Simulation summary

A Zn atom (bonded to 4 O; 2.57 Å from the defect) at interstitial H (charge -1; as a hydroxyl; nearest metals Zn at 2.4 Å, Zn at 2.5 Å, Zn at 2.6 Å, In at 3.3 Å and Ga at 3.4 Å) in a-InGaZnO$_4$ (low density, 5.53 g/cc) was studied in LAK on r2SCAN geometries (remark: such values missed their lab check; a learned potential made the glass; it may ionize in a larger cell; metals trap two of the electrons, and in HSE06 such forms are almost never as stable as charge +1; includes a lasting rearrangement of the glass), where its zinc-67 quadrupolar coupling C_Q equals -23.3 MHz.